First-principles data

With r2SCANh+SOC, we obtain for InGa3P2Sb2 (No. 115) an average volume per atom of 25.6 Å3/atom.